DFT results

Crystal & System & Method & Remark & net Si deposition per ALD cycle at 100 °C [atoms/nm²] & net Ti deposition per ALD cycle at 100 °C [atoms/nm²] & net Si deposition per ALD cycle at 200 °C [atoms/nm²] & net Ti deposition per ALD cycle at 200 °C [atoms/nm²] \\
\hline
thermal ALD of TiSi2 on Si-terminated C54-TiSi2(111) from Ti(N(CH3)2)2Cl2, then SiH4 & doses: 10 Pa for 2 s then 100 Pa for 10 s, with 5 s purges & a mean-field microkinetic model on optB88-vdW//rev-vdW-DF2 (worse than guessing on published processes) & this model missed its lab check; growth from the precursor alone may be false; the model has no sink for the precursor's carbon, so any that stays limits growth; some by-products' volatility is assumed; saturation is unsure, as dense layers rebuild the surface; no growth of TiSi2, with solid SiC favoured; that may be false, as this functional puts deposition too far uphill & 0.00 & 0.00 & 0.00 & 0.00 \\